| formula | symmetry | case | functional | result |
|---|---|---|---|---|
| LiScS2 | P3m1 | +2% biaxial strain in the (0001) plane | SevenNet-0+D3(BJ) (machine-learned potential) | energy relative to the unstrained cell 2.770 meV/atom; mean in-plane stress, positive in tension 1.092 GPa |
| tetragonal Ga2PSb | No. 123 | on the lattice of In2PSb | revPBE | density of states within about 0.2 eV of the Fermi level 0.670 states/eV per atom |